crystal, method, remark, enthalpy of reaction at 298 K [eV]
"reaction of PtF₆(g) with 3 (CH₃)₃CNH₂(g) to give Pt(s), 3 CH₃C(CH₂)NH₂(g), 3/2 C₂H₄(g) and 6 HF(g)", ωB97M(2) with measured sublimation enthalpies, the same calculation in ωB97M-V missed its lab check, -5.46
conversion of W(C₆H₆)₂(g) + 6 H₂(g) into elemental W(s) + 6 C₂H₄(g), CCSD(T) with measured sublimation enthalpies, -, -0.84